Computed values

When Co₆PtNi [C2/m] is calculated with PBEsol, the lowest optical phonon at the zone centre (negative if imaginary) is 118.2 cm⁻¹.
When Na₂ThAs₂ [P3̄m1] is calculated with MACE-MPA-0 (machine-learned potential), the lowest optical phonon at the zone centre (negative if imaginary) is 102.8 cm⁻¹.
When ordered SnSe₀.₅Te₀.₅ [P4/mmm] is calculated with r2SCAN, the lowest optical phonon at the zone centre (negative if imaginary) is -79.40 cm⁻¹.
We ran PET-MAD-S 1.6 (machine-learned potential) on ordered In₀.₄Ga₀.₆N [R3m] and found that its lowest optical phonon at the zone centre (negative if imaginary) is 60.59 cm⁻¹.
When SrAlGe [P6̄m2] is calculated with PBEsol, the lowest optical phonon at the zone centre (negative if imaginary) is 51.72 cm⁻¹.
When LaGa₂ [P6/mmm] (-3.6% (112̄0) biaxial strain) is calculated with AM05, the lowest optical phonon at the zone centre (negative if imaginary) is 67.25 cm⁻¹.
When EuCu [P6₃/mmc] is calculated with r2SCAN, the lowest optical phonon at the zone centre (negative if imaginary) is 21.50 cm⁻¹.
When Ba₄HgPb₂ [R3̄m] is calculated with SevenNet-l3i5 (machine-learned potential), the lowest optical phonon at the zone centre (negative if imaginary) is 34.10 cm⁻¹.
We ran r2SCAN on a sheet of SnGeS2Se2 and found that its lowest optical phonon at the zone centre (negative if imaginary) is 81.43 cm⁻¹.
When UAsTe [I4/mmm] is calculated with r2SCAN (remark: doubtful), the lowest optical phonon at the zone centre (negative if imaginary) is 50.97 cm⁻¹.
We ran PET-OMAD-S (machine-learned potential) on Tl2TaSBr5 [I4mm] and found that its lowest optical phonon at the zone centre (negative if imaginary) is -36.33 cm⁻¹.
We ran PBEsol on Ru₅Al₆ [Immm] and found that its lowest optical phonon at the zone centre (negative if imaginary) is 108.9 cm⁻¹.
We ran SevenNet-l3i5 (machine-learned potential) on BaPbIrGe2 [I4mm] and found that its lowest optical phonon at the zone centre (negative if imaginary) is 36.83 cm⁻¹.
We ran PET-OMAD-S (machine-learned potential) on Ti₂Ru₅ [R3̄m] and found that its lowest optical phonon at the zone centre (negative if imaginary) is -68.91 cm⁻¹.
We ran PET-OMat-S (machine-learned potential) on In₅N₂P₂Sb [I4̄m2] and found that its lowest optical phonon at the zone centre (negative if imaginary) is 35.85 cm⁻¹.
When C15 ZrCo₂ is calculated with EAM (force field), the lowest optical phonon at the zone centre (negative if imaginary) is 105.1 cm⁻¹.